First-principles data

HSE gives cubic Mn₂GeO₄ [Fd-3m] (remark: with a line 80% as strong at 261 cm⁻¹) a HSE06 frequency of the most intense IR mode of 634 cm⁻¹.
HSE gives monoclinic SrLa₂C₆ [P2₁] a calculated direct band gap of 1.80 eV.
r²SCAN predicts that cubic Mn₄CoPd₃ [Im-3m] has a shear modulus of 56 GPa and a tensile modulus of 149 GPa.
r²SCAN predicts that the (001) surface of Mg10N [C2/m] has a surface energy of 0.67 J/m2.
r2SCAN+rVV10 predicts that orthorhombic AgAuHg [Ama2] has an ωp,a of 8.95 eV, a b-axis plasma energy ħω_p of 7.86 eV, an unscreened plasma frequency along c of 7.36 eV and a maximum directional plasma frequency ωp,max of 8.95 eV.
r²SCAN gives a (01-12)-oriented surface of rhombohedral Ca₂Mg₂Cu₆Zn₉ [R-3m] a work function Φ of 3.65 eV.
r²SCAN gives tetragonal VMn₇Co₄Zn₂Ga₂ [P-42m] a ρ of 7.68 g/cm3, an E_compound − E_competing phases of 102 meV atom⁻¹, an E_coh of 3.57 eV per atom and a density of states at the Fermi level of 0.39 per eV per atom.
r2SCAN+rVV10 gives InIr3S6 [I41/amd] a ΔHf of -0.55 eV per atom.
HSE predicts that trigonal Ga₄Si₂As₂TeSe₃ [P3m1] has a calculated direct band gap of 1.45 eV.
HSE gives cubic LaInSe₂ [Fd-3m] a calculated direct band gap of 1.87 eV.
r²SCAN gives a (110)-oriented surface of half-Heusler MgCuSn a surface energy of 1.00 J/m2.
r2SCAN, from the Fermi surface gives cubic Pd₃Cu₁₂Si₄ [I-43d] an average unscreened plasma frequency of 2.50 eV.
DD-r2SCANH with spin-orbit coupling predicts that 3R-MoS₂ has a calculated E_gap of 1.39 eV.
HSE06, on the structure from r2SCAN, of the electrons alone, at long wavelengths predicts that rhombohedral Si₂O(O₂)₃ [R-3m] has a birefringence Δn calculated with HSE06 of 0.136 and a n (HSE06) of 1.406.
r²SCAN predicts that the (010) surface of Mg3Nb2O8 [C2/m] (remark: may be polar) has a surface energy of 2.27 J/m2.
perturbation theory (r2SCAN) gives orthorhombic BiCuS₂ [Pnma] an ion-clamped dielectric constant passed to AMSET of 12.9.
r²SCAN gives hexagonal AlTi₄Si₂N₈ [P6₃mc] an atomic volume of 10.0 Å³ per atom.
r²SCAN gives cubic Ta₃MnFe₄Sb₄ [P-43m] a shear modulus of 89 GPa and a tensile modulus of 223 GPa.
r2SCAN+U gives tetragonal BaCu₁₀O₆ [P4₂2₁2] a ρ of 5.84 g/cm3 and an E_compound − E_competing phases of 37 meV atom⁻¹.
r2SCAN+rVV10 predicts that a (11-1)-oriented surface of monoclinic Tl₅SrTiNbSe₈ [Pc] has a surface energy of 0.27 J/m2.
r²SCAN predicts that rhombohedral CsGeH₃ [R3m] has an electronic dielectric permittivity εel (r2SCAN meta-GGA) of 4.01.
r2SCAN+rVV10 predicts that monoclinic P₂Se₃ [P2₁/c] has a bulk modulus B0 of 19 GPa.
r2SCAN+rVV10, for the best-conducting or the mean polarisation predicts that AgTe3 [Im-3m] (wavelength: 633, thickness: 10) has a lowest plasmon excitation energy (polarization-averaged or polarized along the best-conducting direction) of 2.89 eV.
HSE predicts that rhombohedral Ra₃Ac(BO₃)₃ [R-3] has a calculated direct band gap of 5.43 eV and a calculated band gap with SOC of 5.37 eV.